Simulation summary

Crystal & Space group & Case & Functional & Remark & Result \\
\hline
fluorite-type titanium hydride & - & Fe substitutional on Ti (Fe$_\text{Ti}$), 1 out of 8 & DFT (LDA) & - & density of states within about 0.4 eV of the Fermi energy 0.440 states/eV per atom; spin polarization near the Fermi level -18.27 %; total spin moment m$_s$ of the cell 1.148 μB; largest single-site spin moment (m$_{max}$) 1.264 μB \\
trigonal MoTaSe$_3$Te & P3m1 & neutral interstitial Se (Se$_\text{i}$), supercell of 24 atoms & rVV10 & doubtful: the cells may differ in a second way, such as a distortion that only some of them made, so their differences needn't come from the stated change & density of states within about 0.4 eV of the Fermi energy 0.347 states/eV per atom \\
hexagonal BiGaFe$_6$ & P$\bar{6}$m2 & Cu substitutional on Fe (Cu$_\text{Fe}$) (site 1 of 2), 1 out of 18 & DFT (r2SCAN) & - & density of states within about 0.4 eV of the Fermi energy 0.502 states/eV per atom; spin polarization near the Fermi level -32.88 %; total spin moment m$_s$ of the cell 43.88 μB; largest single-site spin moment (m$_{max}$) 2.719 μB \\
tetragonal Ga$_3$PtY & I$\bar{4}$m2 & neutral Pt vacancy (V$_\text{Pt}$), supercell of 25 atoms & DFT-PBE & - & density of states within about 0.4 eV of the Fermi energy 0.394 states/eV per atom \\
Ge3C & P3m1 & neutral Ge vacancy (next to 3 C), 36-atom cell & GFN1-xTB (tight binding) & - & density of states within about 0.4 eV of the Fermi energy 0.224 states/eV per atom \\
tetragonal CuYAs$_2$ & P4/nmm & - & DFT (LDA) & - & density of states within about 0.4 eV of the Fermi energy 0.250 states/eV per atom \\
PtSeTe & P3m1 & - & DFT-PBEsol & - & density of states within about 0.4 eV of the Fermi energy 0.343 states/eV per atom \\
trigonal Al$_2$Mo$_3$Ti$_3$C$_4$ & P3m1 & - & DFT (LDA) & - & density of states within about 0.4 eV of the Fermi energy 0.417 states/eV per atom \\
CsCl-type CdSr & - & - & PBE+D3(BJ) & - & density of states within about 0.4 eV of the Fermi energy 0.721 states/eV per atom \\
orthorhombic NbTa$_2$N$_3$ & Pmc2$_1$ & - & rSCAN & - & density of states within about 0.4 eV of the Fermi energy 0.112 states/eV per atom \\
tetragonal TiZr$_3$N$_4$ & P4/mmm & with +0.75% equibiaxial strain applied parallel to (001) & DFT-PBEsol & - & density of states within about 0.4 eV of the Fermi energy 0.391 states/eV per atom \\
trigonal LiNa$_2$ & P$\bar{3}$m1 & - & LAK & - & density of states within about 0.4 eV of the Fermi energy 0.433 states/eV per atom \\
hexagonal MoWN$_2$ & P6$_3$/mmc & neutral W vacancy (V$_\text{W}$), supercell of 32 atoms & DFT-PBE & - & density of states within about 0.4 eV of the Fermi energy 0.356 states/eV per atom \\
wilkmanite (trinickel tetraselenide) & - & S substitutional on Se (S$_\text{Se}$) (5-fold site), 6.25% S doping & DFT (LDA) & - & density of states within about 0.4 eV of the Fermi energy 0.638 states/eV per atom \\
tetragonal Co$_2$YGe$_2$ & I4/mmm & Fe substitutional on Co (Fe$_\text{Co}$), 1 out of 10 & LAK & - & density of states within about 0.4 eV of the Fermi energy 0.452 states/eV per atom \\
trigonal Mn$_8$Zr$_3$Hf & P3m1 & - & AM05 & - & density of states within about 0.4 eV of the Fermi energy 1.305 states/eV per atom; spin polarization near the Fermi level 11.64 %; largest single-site spin moment (m$_{max}$) 0.797 μB \\
Cu3Au-type Rh$_3$Hf & - & - & WC & - & density of states within about 0.4 eV of the Fermi energy 0.925 states/eV per atom \\
orthorhombic NbTaHf$_2$N$_4$ & Pmm2 & - & DFT (LDA) & - & density of states within about 0.4 eV of the Fermi energy 0.316 states/eV per atom \\
YCoGa5 & P4/mmm & Ca substituting for Y, 1 in 4 & DFT-PBE & - & density of states within about 0.4 eV of the Fermi energy 0.347 states/eV per atom \\
tetragonal Al$_2$NiRu & P4/mmm & - & LAK & - & density of states within about 0.4 eV of the Fermi energy 0.341 states/eV per atom \\
B20 NiSi & P213 & Bi substituting for Si, 25% Bi & DFT-PBE & - & density of states within about 0.4 eV of the Fermi energy 0.460 states/eV per atom \\
trigonal Mo$_2$Nb & P$\bar{3}$m1 & biaxial ε$_∥$ = +2.4% in (0001) ∥ {111}_cubic & DFT-PBEsol & - & density of states within about 0.4 eV of the Fermi energy 0.580 states/eV per atom \\
orthorhombic AlPdTiAs & Pmn2$_1$ & - & DFT-PBE & - & density of states within about 0.4 eV of the Fermi energy 0.735 states/eV per atom \\
VSn2 & Fddd & Sb substituting for Sn (site 2 of 2), 12.5% Sb & AM05 & - & density of states within about 0.4 eV of the Fermi energy 0.685 states/eV per atom \\